Calculated properties

crystal; symmetry; case; theory; remark; binding energy of the solute–vacancy pair (positive values mean binding) [eV]
TiC; No. 225; vacancy-mediated palladium diffusion, on the C sublattice, in a pair with one C vacancy; RPBE on r2SCAN geometries; not checked against measurements; 0.14
RhSi; No. 62; vacancy-mediated copper diffusion, at a Si lattice site with a paired Si vacancy, cell axes ordered b < a < c; PBEsol on r2SCAN geometries; not checked against measurements; 0.10
Ti₅Si₃; No. 193; vacancy-mediated magnesium diffusion, on the Ti sublattice, in a pair with one Ti vacancy; PBEsol on r2SCAN geometries; "not checked against measurements; a structure wasn't relaxed in its final electronic state"; 0.19
Pd₂Si; No. 189; vacancy-mediated manganese diffusion, on the Pd sublattice, in a pair with one Pd vacancy; optB86b-vdW on r2SCAN geometries; not checked against measurements; 0.10
TaN; No. 189; vacancy-mediated lanthanum diffusion, on the Ta sublattice, in a pair with one Ta vacancy; r²SCAN; "not checked against measurements; may not be converged with the cell's size; a structure wasn't relaxed in its final electronic state"; 0.56
Ni2Al3; P-3m1; Hf migration by the vacancy mechanism, starting from Hf on Ni's site and a vacancy of Ni, whose lowest pair has Hf moved to Al's site; RPBE on r2SCAN geometries; "not checked against measurements; may not be converged with the cell's size; the host rearranges differently round the pair and the lone vacancy"; 1.56
HfC; Fm-3m; Fe migration by the vacancy mechanism, on C's site, paired with a vacancy of C; r²SCAN; not checked against measurements; 0.15
Ta₂AlC; No. 194; vacancy-mediated zirconium diffusion, starting from Zr_Al + V_Al, lowest-energy pair with Zr moved to the Ta site; r²SCAN; "not checked against measurements; the host rearranges differently round the pair and the lone vacancy"; 0.22
VN; No. 187; vacancy-mediated rhenium diffusion, substituting for V, as a complex with a vacant V site; PBEsol on r2SCAN geometries; not checked against measurements; 0.51
TiSi₂; No. 63; vacancy-mediated rhodium diffusion, substituting for Ti, with an Ti vacancy partner, cell setting a < c < b; r²SCAN; not checked against measurements; 0.11
NiSi₂; No. 225; vacancy-mediated titanium diffusion, on the Ni sublattice, in a pair with one Ni vacancy; optB86b-vdW on r2SCAN geometries; not checked against measurements; 0.75
CoSi2; Fm-3m; Sc migration by the vacancy mechanism, starting from Sc on Co's site and a vacancy of Co, whose lowest pair has Sc moved to Si's site; RPBE on r2SCAN geometries; "not checked against measurements; the host rearranges differently round the pair and the lone vacancy"; 1.49